amorphous In-Zn oxide (In:Zn = 5:1), nearest metal to an H on metal at interstitial H (charge -1) by r2SCAN (remark: such values missed their lab check, which had only other elements; a learned potential made the glass; some sites aren't minima in HSE06; some sites include a lasting rearrangement of the glass; most sites probably have a lower form) => size of the quadrupole coupling C_Q of ¹¹⁵In (mean over 25 sites where that is In) 234 MHz, size of the quadrupole coupling C_Q of ¹¹⁵In (lowest of 25 sites where that is In) 80 MHz, size of the quadrupole coupling C_Q of ¹¹⁵In (highest of 25 sites where that is In) 474 MHz, scatter (1σ) of the size of the quadrupole coupling C_Q of ¹¹⁵In (over 25 sites where that is In) 90 MHz, size of the quadrupole coupling C_Q of ¹¹⁵In (mean over the 6 sites where it's bonded to 4 O and 1 H) 223 MHz, size of the quadrupole coupling C_Q of ¹¹⁵In (mean over the 18 sites where it's bonded to 5 O and 1 H) 224 MHz